DFT results

[transition-state theory on HSE06-D3(BJ)//r2SCAN+rVV10] amorphous SiO₂ surface with an OH density of 4.1 nm⁻², ethanol adsorbed, slab cell with a surface area of 1.45 nm² (remark: not checked against measurements; one patch of a glass that a learned potential made; the slab has a lower form): Arrhenius activation energy of molecular desorption (250 °C) = 0.91 eV, log10 of the rate constant of molecular desorption in s⁻¹ (150 °C) = 6.1, log10 of the rate constant of molecular desorption in s⁻¹ (250 °C) = 8.2, log10 of the rate constant of molecular desorption in s⁻¹ (350 °C) = 9.6, log10 of the rate constant of molecular desorption in s⁻¹ (450 °C) = 10.6
[DFT-r2SCAN] sphalerite-type GaN with Zn and Ti occupying 12.5% and 12.5% of the cation sublattice, respectively, cell and ions relaxed to zero stress, single Ga₃₆Zn₆Ti₆N₄₈ SQS cell (remark: not checked against measurements): lattice constant a = 4.522 Å
[PBEsol (partly with r2SCAN force constants) + T-matrix and Boltzmann transport] diamond cubic Si (Fd-3m), Te on Si's site, charge +1, 1 unpaired electron, no free-carrier scattering, 1e20 defects/cm³ (remark: the same calculation in r2SCAN missed its lab check on dopants that give free carriers; leaves out scattering by the defect's spin or reorientation; from a small supercell, whose images affect the defect strongly; sensitive to a small gap between the defect's levels): lattice thermal conductivity at 300 K (with only the defect's mass change) = 62.5 W/(m K), lattice thermal conductivity at 300 K (with only the defect's force-constant change) = 81.6 W/(m K)
[HSE06 on r2SCAN geometries (VASP)] cubic indium monoarsenide (F4̄3m, no. 216), Si substituting for In at an intrinsic stacking fault (ISF) on (111), charge q = +1, vs. the same site in the bulk on the polar fault's lower-energy side (remark: not checked against measurements; uncertain by about 0.005 eV from the potential step across the fault): site energy (0.4 Å from the fault's middle towards the cation face, in hexagonal stacking) = 0.023 eV, site energy (3.1 Å from the fault's middle towards the anion face, in hexagonal stacking) = 0.051 eV, site energy (4.0 Å from the fault's middle towards the cation face, in cubic stacking) = -0.008 eV
[LAK on r2SCAN geometries] amorphous Ga2O3, O atom (bonded to 3 Ga; 2.67 Å from the defect) at an O vacancy holding one H (charge -1; as H on metal; the missing O was bonded to 3 Ga; nearest metals Ga at 1.7 Å, Ga at 1.9 Å, Ga at 2.2 Å, Ga at 2.7 Å and Ga at 3.2 Å) (remark: such values missed their lab check; a learned potential made the glass; metals trap two of the electrons, and in HSE06 such forms are almost never as stable as charge +1): quadrupole coupling C_Q of ¹⁷O = 3.78 MHz
[ωB97M-V/SMD//B3LYP-D4 with no outer waters and a literature proton hydration energy] the aqueous equilibrium [Ir(H2O)6]³⁺ ⇌ [Ir(OH)(H2O)5]²⁺ + H⁺ (remark: this method missed its lab check; the method's mean absolute error on like measurements is 4.1 log units): pKa at 25 °C = -3.6, standard Gibbs energy of reaction at 25 °C = -20.7 kJ/mol
[DFT-HSE06] tetragonal rutile tin(IV) oxide, (F_O–Vac_Sn) defect complex, charge -2, spin 1/2, about C1 symmetry, nucleus: Sn with 6 O at 2.02 to 2.08 Å, 2.07 Å from the atom with the most spin: net spin on the atom (in its Voronoi cell) = -0.007 electrons, net s spin on the atom (in its PAW sphere) = -0.006 electrons, net p spin on the atom (in its PAW sphere) = -0.008 electrons, net f spin on the atom (in its PAW sphere) = 0.003 electrons
[HSE06 ΔSCF on r2SCAN geometries] amorphous In-Ga-Zn-O (In:Ga:Zn = 1:2:1), Zn atom (neighbours O at 1.86, 1.96, 2.05, 2.21 and 2.31 Å; nearest metal Ga at 2.84 Å), pristine, quenched model 1 (remark: not checked against measurements; a learned potential made the glass): core-level Zn 2p binding-energy shift (relative to its element's mean in the defect-free film) = -0.18 eV
[DFT-HSE06] beta-Si3N4 (P63/m), C on Si's site, charge -1, spin 1/2, about C1 symmetry, nucleus: Si with 4 N at 1.73 to 1.75 Å, 2.71 Å from the atom with the most spin (remark: this charge is never the stable one): net spin on the atom (in its Voronoi cell) = 0.017 electrons, net s spin on the atom (in its PAW sphere) = 0.003 electrons, net p spin on the atom (in its PAW sphere) = 0.005 electrons, net d spin on the atom (in its PAW sphere) = 0.003 electrons
[r2SCAN ΔSCF] 4H-carborundum, (B_Si–Vac_C) defect complex, 4H polytype, charge +1, on the C site with 4 Si at 1.88 to 1.90 Å and the Si site with 4 C at 1.89 to 1.90 Å, atom: Si with 3 C at 1.86 to 1.87 Å, 1.9 Å from the defect (remark: such values missed their lab check; the frozen core may make Si's shifts 10 to 20% too large): core-level Si 2p binding-energy shift (relative to the same site in the perfect crystal) = 0.47 eV, core-level Si 2p binding-energy shift (relative to the mean over Si's sites in the perfect crystal) = 0.46 eV, initial-state part of the Si 2p shift (relative to the same site in the perfect crystal) = 0.94 eV, final-state (screening) part of the Si 2p shift (relative to the same site in the perfect crystal) = -0.47 eV
[rev-vdW-DF2//r2SCAN+rVV10] pristine W(110), reaction Si(OH)(OtBu)3 → Si(OtBu)3* + OH* (Si(OH)(OtBu)3 = tris(tert-butoxy)(hydroxy)silane), slab cell with a surface area of 1.13 nm² (remark: r2SCAN+rVV10 missed its lab check on barriers; crowded by its periodic images; the adsorbed molecule has a nearly broken bond; the saddle may be that of another motion): activation barrier (from the adsorbed state) = 0.06 eV
[DFT-r2SCAN] La-doped polar orthorhombic HfO₂ (Pca2₁) with La on 6.25% of cation sites and charge-compensating vacancies on 1.56% of O sites, (111) thin film under -1% epitaxial strain, equal biaxial, one Hf₃₀La₂O₆₃ SQS supercell, single-domain, Cartesian 1 along the longest lattice vector of the polar cell, 3 along +P with fluorite as the zero of polarization (remark: not checked against measurements): elastic constant C44 = 92 GPa, elastic constant C55 = 81 GPa, elastic constant C66 = 118 GPa
[harmonic transition-state theory on rev-vdW-DF2] SiH₄(ads) → SiH₃(ads) + H(ads) on Mo(110) at a Br precoverage of 6.2 nm⁻², lateral cell area: 1.12 nm² (remark: this method missed its lab check on clean surfaces' barriers; an adsorbed state may be short-lived): log10 of the backward rate constant in s⁻¹ (300 °C, per site at unit coverages) = 5.9
[r2SCAN on r2SCAN+rVV10 geometries] amorphous SiO₂ with one OH group per six Si atoms (Si₃₆O₇₅H₆ model), one H2 molecule, site of lowest insertion energy in one supercell, nearest atom of the unperturbed glass 3.14 Å from its center, tightest contact H–O 2.93 Å (remark: not checked against measurements; the glass is a bond-switching model): solution energy (from the free gas, negative if bound) = -0.05 eV
[r2SCAN-D4//ωB97X-D3(BJ)] the gas-phase dissociative ionization e⁻ + SO2F → SOF⁺ + O + 2 e⁻ (remark: not checked against measurements): thermochemical threshold energy at 0 K = 13.84 eV
[HSE06 on r2SCAN+rVV10 geometries] 5-layer WSe₂ with AbA CaC AcA CbC BcB stacking, site order: bottom to top, uppercase = anion (remark: not checked against measurements): valence band maximum relative to the vacuum above (at Γ) = -5.270 eV, share of the valence band maximum on layer 1 from the bottom = 4 %, share of the valence band maximum on layer 2 from the bottom = 19 %, share of the valence band maximum on layer 3 from the bottom = 34 %, share of the valence band maximum on layer 4 from the bottom = 34 %, share of the valence band maximum on layer 5 from the bottom = 9 %
[a mean-field microkinetic model on optB88-vdW//rev-vdW-DF2 (worse than guessing on published processes)] thermal ALD of Ru on Ru(0001) from Ru(cymene)(tmm), then HCHO, doses: 10 Pa for 2 s then 100 Pa for 10 s, with 5 s purges, cymene: p-cymene, tmm: trimethylenemethane (remark: this model missed its lab check; the model has no sink for the precursor's carbon, so any that stays limits growth; no growth of Ru, with solid C favoured; that may be false, as this functional puts deposition too far uphill): net Ru growth per cycle (200 °C) = 0.00 atoms/nm², net Ru growth per cycle (300 °C) = 0.00 atoms/nm², net Ru growth per cycle (400 °C) = 0.00 atoms/nm²
[LAK ΔSCF on r2SCAN geometries] amorphous In-Ga-Zn-O (In:Ga:Zn = 1:1:4), O atom (of a hydroxyl; neighbours Zn at 1.94 Å (which has 4 O), In at 2.06 Å (3 O); H at 1.015 Å; 1.01 Å from the defect) at interstitial H (charge -1; as a hydroxyl; nearest metals Zn at 2.2 Å, Zn at 2.3 Å, In at 2.5 Å, Zn at 2.7 Å and Zn at 2.9 Å) (remark: a learned potential made the glass; metals trap two of the electrons, and in HSE06 such forms are almost never as stable as charge +1; includes a lasting rearrangement of the glass; without the cell's charged background, about 0.2 eV higher per unit of positive charge): core-level O 1s binding-energy shift (relative to its element's mean in the defect-free film) = 0.58 eV
[DFT (LDA)] rock-salt phase of MgO, (111)-oriented film under -1% biaxial strain, space group R3̄m, pseudocubic axes with a ≤ b ≤ c, single domain, 0 K, constant strain (remark: not checked against measurements; r2SCAN+rVV10 misses the rise in permittivity seen in real (Be,Mg)O films): permittivity between fields of ±1 MV/cm (normal to the film) = 9.00, polarization induced by 1 MV/cm (normal to the film) = 0.71 μC/cm², energy density stored at 1 MV/cm (normal to the film) = 0.35 J/cm³
[RPBE//rev-vdW-DF2] CH3C(CH)CH adsorbed on Si-terminated Mo3Si(110) (remark: the same calculation in rev-vdW-DF2 missed its lab check): formation energy (against CH4(g) and H2(g)) = 4.44 eV
[HSE06 on r2SCAN geometries] amorphous ternary oxide containing indium and gallium in a mole ratio of 3 to 1, O atom (bonded to 4 In; 3.51 Å from the defect) at an O vacancy holding one H (charge -1; as H on metal; the missing O was bonded to 2 In and 1 Ga; nearest metals In at 2.0 Å, In at 2.0 Å, In at 3.4 Å, In at 3.4 Å and In at 3.5 Å) (remark: such values missed their lab check; a learned potential made the glass; metals trap two of the electrons, and in HSE06 such forms are almost never as stable as charge +1): quadrupole coupling C_Q of ¹⁷O = 1.30 MHz
[r2SCAN on r2SCAN+rVV10 geometries] hydroxylated m-HfO₂(1̄11) slab with 2.3 singly coordinated and 2.3 bridge-bonded OH groups per nm² of surface, Zr atom (bonded to 3 N and 5 C) of intact adsorbed ZrCp(NMe2)3, areal coverage of 0.76 per square nanometer: Bader charge of Zr (ground state) = 2.28 e, Bader charge of Zr (with the core hole, counting its charge) = 2.14 e, adsorbate's gain of Bader electrons with the core hole (which overstates the charge transfer) = 0.13
[DFT-r2SCAN] tetragonal copper dialuminide (I4/mcm, no. 140), one N atom captured by the Al monovacancy, N coordinated by 4 Al (remark: rough, from a coarse k-mesh): relaxation volume = 2.5 Å³
[LAK on r2SCAN geometries] amorphous In-Zn oxide (In:Zn = 5:1), O atom (bonded to 4 In at 2.11 to 2.26 Å), defect-free, quenched sample 2 (remark: such values missed their lab check; a learned potential made the glass; the sign means little, as η is near 1): quadrupole coupling C_Q of ¹⁷O = -2.16 MHz